r2SCAN gives Li3VSe2Te2 (Cmm2) (on the lattice of Li3NbSe2Te2) a theoretical smallest direct gap of 1.553 eV.
HSE06 predicts that Al3NP2 (P-4m2) has a theoretical smallest direct gap of 1.179 eV.